Computed values

When an isolated pair of neutral La and Au atoms (lowest electronic state found, spin-unrestricted) is calculated with scalar-relativistic r²SCAN, the S² expectation value at an internuclear distance of 0.4 Å is 2.01, the S² expectation value at an internuclear distance of 0.45 Å is 2.01, the S² expectation value at an internuclear distance of 0.5 Å is 2.01, the S² expectation value at an internuclear distance of 0.6 Å is 2.01, the S² expectation value at an internuclear distance of 0.7 Å is 2.01 and the S² expectation value at an internuclear distance of 0.8 Å is 2.02.
We ran scalar-relativistic r²SCAN on a free pair of neutral oxygen and lanthanum atoms (lowest unrestricted SCF solution located) and found that its S² expectation value at an internuclear distance of 0.6 Å is 0.76, its S² expectation value at an internuclear distance of 0.7 Å is 0.76, its S² expectation value at an internuclear distance of 0.8 Å is 0.76, its S² expectation value at an internuclear distance of 0.9 Å is 0.75, its S² expectation value at an internuclear distance of 1 Å is 0.75 and its S² expectation value at an internuclear distance of 1.1 Å is 0.75.
When a free pair of neutral tin and xenon atoms (lowest unrestricted SCF solution located) is calculated with scalar-relativistic r²SCAN, the S² expectation value at an internuclear distance of 0.8 Å is 2.39, the S² expectation value at an internuclear distance of 0.9 Å is 2.01, the S² expectation value at an internuclear distance of 1 Å is 2.02, the S² expectation value at an internuclear distance of 1.1 Å is 2.02, the S² expectation value at an internuclear distance of 1.2 Å is 2.02 and the S² expectation value at an internuclear distance of 1.3 Å is 2.01.
When a free pair of neutral boron and phosphorus atoms (lowest unrestricted SCF solution located) is calculated with scalar-relativistic r²SCAN, the S² expectation value at an internuclear distance of 0.3 Å is 0.00, the S² expectation value at an internuclear distance of 0.35 Å is 0.00, the S² expectation value at an internuclear distance of 0.4 Å is 0.00, the S² expectation value at an internuclear distance of 0.45 Å is 0.00, the S² expectation value at an internuclear distance of 0.5 Å is 0.00 and the S² expectation value at an internuclear distance of 0.6 Å is 0.00.
We ran scalar-relativistic r²SCAN on a free pair of neutral beryllium and chromium atoms (lowest unrestricted SCF solution located) and found that its S² expectation value at an internuclear distance of 0.07 Å is 2.00, its S² expectation value at an internuclear distance of 0.1 Å is 2.00, its S² expectation value at an internuclear distance of 0.125 Å is 1.00, its S² expectation value at an internuclear distance of 0.15 Å is 1.00, its S² expectation value at an internuclear distance of 0.2 Å is 1.00 and its S² expectation value at an internuclear distance of 0.25 Å is 1.00.
When a free pair of neutral phosphorus and krypton atoms (lowest unrestricted SCF solution located) is calculated with scalar-relativistic r²SCAN, the S² expectation value at an internuclear distance of 1.1 Å is 0.76, the S² expectation value at an internuclear distance of 1.2 Å is 0.76, the S² expectation value at an internuclear distance of 1.3 Å is 0.76, the S² expectation value at an internuclear distance of 1.4 Å is 0.76, the S² expectation value at an internuclear distance of 1.5 Å is 0.76 and the S² expectation value at an internuclear distance of 1.6 Å is 0.76.
We ran scalar-relativistic r²SCAN on an isolated pair of neutral Nb and In atoms (lowest electronic state found, spin-unrestricted) and found that its S² expectation value at an internuclear distance of 0.8 Å is 2.02, its S² expectation value at an internuclear distance of 0.9 Å is 2.02, its S² expectation value at an internuclear distance of 1 Å is 2.02, its S² expectation value at an internuclear distance of 1.1 Å is 2.02, its S² expectation value at an internuclear distance of 1.2 Å is 2.06 and its S² expectation value at an internuclear distance of 1.3 Å is 2.08.
We ran scalar-relativistic r²SCAN on a free pair of neutral titanium and rubidium atoms (lowest unrestricted SCF solution located) and found that its S² expectation value at an internuclear distance of 2 Å is 3.79, its S² expectation value at an internuclear distance of 2.2 Å is 3.80, its S² expectation value at an internuclear distance of 2.4 Å is 3.81, its S² expectation value at an internuclear distance of 2.6 Å is 3.82 and its S² expectation value at an internuclear distance of 2.8 Å is 3.83.
We ran scalar-relativistic r²SCAN on a free pair of neutral helium and neon atoms (lowest unrestricted SCF solution located) and found that its S² expectation value at an internuclear distance of 2 Å is 0.00, its S² expectation value at an internuclear distance of 2.2 Å is 0.00 and its S² expectation value at an internuclear distance of 2.4 Å is 0.00.
We ran scalar-relativistic r²SCAN on a free pair of neutral titanium and gold atoms (lowest unrestricted SCF solution located) and found that its S² expectation value at an internuclear distance of 2.2 Å is 3.76.
When a free pair of neutral fluorine and chlorine atoms (lowest unrestricted SCF solution located) is calculated with scalar-relativistic r²SCAN, the S² expectation value at an internuclear distance of 0.35 Å is 2.00, the S² expectation value at an internuclear distance of 0.4 Å is 0.35, the S² expectation value at an internuclear distance of 0.45 Å is 0.23, the S² expectation value at an internuclear distance of 0.5 Å is 0.00, the S² expectation value at an internuclear distance of 0.6 Å is 0.00 and the S² expectation value at an internuclear distance of 0.7 Å is 0.00.
When a free pair of neutral germanium and xenon atoms (lowest unrestricted SCF solution located) is calculated with scalar-relativistic r²SCAN, the S² expectation value at an internuclear distance of 0.7 Å is 2.03, the S² expectation value at an internuclear distance of 0.8 Å is 2.02, the S² expectation value at an internuclear distance of 0.9 Å is 2.02, the S² expectation value at an internuclear distance of 1 Å is 2.01, the S² expectation value at an internuclear distance of 1.1 Å is 2.01 and the S² expectation value at an internuclear distance of 1.2 Å is 2.01.
When an isolated pair of neutral S and Sn atoms (lowest electronic state found, spin-unrestricted) is calculated with scalar-relativistic r²SCAN, the S² expectation value at an internuclear distance of 0.6 Å is 0.00, the S² expectation value at an internuclear distance of 0.7 Å is 0.00, the S² expectation value at an internuclear distance of 0.8 Å is 0.00, the S² expectation value at an internuclear distance of 0.9 Å is 0.00, the S² expectation value at an internuclear distance of 1 Å is 0.00 and the S² expectation value at an internuclear distance of 1.1 Å is 0.00.
We ran scalar-relativistic r²SCAN on a free pair of neutral selenium and lanthanum atoms (lowest unrestricted SCF solution located) and found that its S² expectation value at an internuclear distance of 1.3 Å is 3.76, its S² expectation value at an internuclear distance of 1.4 Å is 3.76, its S² expectation value at an internuclear distance of 1.5 Å is 1.22, its S² expectation value at an internuclear distance of 1.6 Å is 1.01, its S² expectation value at an internuclear distance of 1.8 Å is 0.75 and its S² expectation value at an internuclear distance of 2 Å is 0.75.
When an isolated pair of neutral Ca and Ba atoms (lowest electronic state found, spin-unrestricted) is calculated with scalar-relativistic r²SCAN, the S² expectation value at an internuclear distance of 2.2 Å is 2.07, the S² expectation value at an internuclear distance of 2.4 Å is 2.18, the S² expectation value at an internuclear distance of 2.6 Å is 2.28, the S² expectation value at an internuclear distance of 2.8 Å is 2.34, the S² expectation value at an internuclear distance of 3 Å is 2.37 and the S² expectation value at an internuclear distance of 3.25 Å is 2.40.
We ran scalar-relativistic r²SCAN on an isolated pair of neutral Sc and Xe atoms (lowest electronic state found, spin-unrestricted) and found that its S² expectation value at an internuclear distance of 0.25 Å is 3.76, its S² expectation value at an internuclear distance of 0.3 Å is 1.76, its S² expectation value at an internuclear distance of 0.35 Å is 1.38, its S² expectation value at an internuclear distance of 0.4 Å is 0.75, its S² expectation value at an internuclear distance of 0.45 Å is 0.76 and its S² expectation value at an internuclear distance of 0.5 Å is 0.76.